Calculated properties

compound, symmetry, theory, result
PuRuSi, "Pnma, orthorhombic", r2SCAN, principal EFG component V_zz at the Ru site 3.74 ×10²¹ V/m²; asymmetry parameter of the electric field gradient at Ru 0.43; magnitude of the Ru quadrupole coupling constant 41.6 MHz; highest zero-field quadrupole resonance frequency of the Ru nuclei 12.1 MHz; principal EFG component V_zz at the Si site -1.88 ×10²¹ V/m²; asymmetry parameter of the electric field gradient at Si 0.95
Sc4PdCuGa2, R-3m, r2SCAN, ΔH_f -0.64 eV/atom
Mg6IrGa2, "P-62m, hexagonal", r2SCAN, ratio of absorption cross-section to particle volume for a small sphere suspended in water at wavelengths of 400 to 700 nm 14 μm²/μm³; ratio of absorption cross-section to particle volume for a small sphere suspended in water at wavelengths of 700 to 1350 nm 3.3 μm²/μm³
fluorite-type lanthanum dihydride, -, r2SCAN, λ at the reflectance dip 460 nm; reflectivity at the dip wavelength 8 %
SrPdGe, I41md, r2SCAN, interband imaginary permittivity ε″ at 0.5 eV 45; interband imaginary permittivity ε″ at 0.75 eV 55; interband imaginary permittivity ε″ at 1 eV 40; interband imaginary permittivity ε″ at 1.25 eV 32; interband imaginary permittivity ε″ at 1.5 eV 16; interband imaginary permittivity ε″ at 2 eV 11
KSr2PuBr8, "P2/m, monoclinic", r2SCAN+U, magnetic moment per atom 0.42 Bohr magnetons per atom
AgCu2TeSe4, "I-42m, tetragonal", r2SCAN+rVV10, Ag 4d electron count per atom (filled states) 9.8; centroid of the occupied Ag 4d PDOS (E_F = 0) -3.88 eV; Cu 3d electron count per atom (filled states) 9.7; centroid of the occupied Cu 3d PDOS (E_F = 0) -2.53 eV; Te 5s electron count per atom (filled states) 1.9; centroid of the occupied Te 5s PDOS (E_F = 0) -12.22 eV
Ba2CaAuO6, "Fm-3m, cubic", r2SCAN, volume 14.9 Å^3/atom
Sr2ZnF6, Cmce, HSE06, theoretical energy gap 7.25 eV
La3Zn3Si2, "Cmcm, orthorhombic", r2SCAN, volume 24.1 Å^3/atom
Y2CI2, "P-3m1, trigonal", r2SCAN+rVV10 shifted to the HSE06 gap, n_∞ 2.75; high-frequency dielectric constant 7.57; index of refraction at 589 nm 2.70; zero-frequency electronic birefringence Δn(0) 0.253; optical birefringence at 589 nm 0.166; direct absorption onset at α = 1 μm⁻¹ 1.60 eV
Y5Rh4In, "P4/mmm, tetragonal", r2SCAN, C11 148 GPa; C12 71.2 GPa; C13 80.6 GPa; C33 115 GPa; C44 38.5 GPa; C66 34.1 GPa
Sc2Pt2Si, "C2/c, monoclinic", r2SCAN, theoretical energy gap 0.00 eV
Lu2Si2O7, C2/m, r2SCAN, "hole effective mass at 35° from the a axis 2.2 m_e; effective mass of holes at 35° to the ab-plane normal 5.0 m_e; m*_h,b 6.1 m_e"
MnIn2I8, "C2/m, monoclinic", r2SCAN+U+rVV10 shifted to the HSE06 gap, n_∞ 2.14; high-frequency dielectric constant 4.58; index of refraction at 589 nm 2.27; zero-frequency electronic birefringence Δn(0) 0.120; optical birefringence at 589 nm 0.146; direct absorption onset at α = 1 μm⁻¹ 2.65 eV
La2Pt4Ga3P, "P-4m2, tetragonal", r2SCAN, DOS at the Fermi level (SOC included) 0.56 per eV per atom